With ωB97M-V//ωB97X-D3(BJ), we obtain for the unimolecular decomposition of SnCl2(OH2)(g) to SnCl(OH2)(g) and Cl(g) (remark: not checked against measurements) a bond dissociation energy at 0 K of 4.17 eV. With PBE0-D3(BJ)/SMD//B3LYP-D4, we obtain for aqueous silicon–hydrogen bond oxidation in the SiH(SiH3)2–H cluster model of Si with ClO⁻ as the oxidant (3 further explicit waters, etchant at 1 mol/L, multistep oxidation) (remark: this method missed its lab check; the change with temperature is unreliable) a log10 of the Eyring rate per bond in s⁻¹ (80 °C, 1 mol/L of etchant) of -0.3. Calculations on a Ga atom (bonded to 4 O; 3.14 Å from the defect) at interstitial H (charge -1; as H on metal; nearest metals Ga at 1.7 Å, In at 2.3 Å, Ga at 2.5 Å, In at 2.8 Å and In at 3.1 Å) in amorphous ternary oxide containing indium and gallium in a mole ratio of 1 to 5 with HSE06 on r2SCAN geometries (remark: such values missed their lab check; a learned potential made the glass; usually not the lowest form at this charge) yield a quadrupole coupling C_Q of ⁷¹Ga of 26.5 MHz. With r2SCAN+rVV10//rev-vdW-DF2, we obtain for CCHCHC(O)CHC adsorbed on the Rh (111) facet (remark: the same calculation in rev-vdW-DF2 missed its lab check; the slab's lower magnetic state isn't used) a formation energy (against CH4(g), H2O(g) and H2(g)) of 7.26 eV.